At the GGA-PBEsol level, a neutral P-site vacancy (VP) in filled skutterudite LaFe4P12 (34-atom cell, from the pure elements) shows an E_form of 3.38 eV.
According to PET-OMat-S+D3(BJ) (machine-learned potential), a neutral Se vacancy (next to 3 Mo) in WMoSe4 (P-6m2) (under -1.2% of biaxial strain in the (0001) plane, 24-atom cell, from the pure elements) has an E_form of 3.20 eV.